First-principles data

| Formula | Space group | Method | Result |
|---|---|---|---|
| C$_{11}$H$_{10}$O$_4$ | P$\bar{1}$, no. 2 | r²SCAN+rVV10 | mean Bader charge (C) 0.32 e; mean Bader charge (H) 0.13 e; mean Bader charge (O) -1.20 e |
| C$_{21}$H$_{13}$N$_3$O$_2$ | P$\bar{1}$, no. 2 | r²SCAN+rVV10 | mean Bader charge (C) 0.21 e; mean Bader charge (H) 0.07 e; mean Bader charge (O) -1.19 e; mean Bader charge (N) -1.00 e |